Simulation summary

Q: What does HSE06 without spin-orbit coupling, at 300 K give for Sb4TeS5 (Pmn21) (carriers: electrons)?
A: The DOS mass of electrons mde (HSE06 w/o SOC) is 1.89 mₑ.

Task: estimate the HSE06 without spin-orbit coupling, at 300 K result for potassium tantalate (KTaO3) (Pm-3m) (carriers: electrons).
Answer: DOS mass of electrons mde (HSE06 w/o SOC) 1.68 mₑ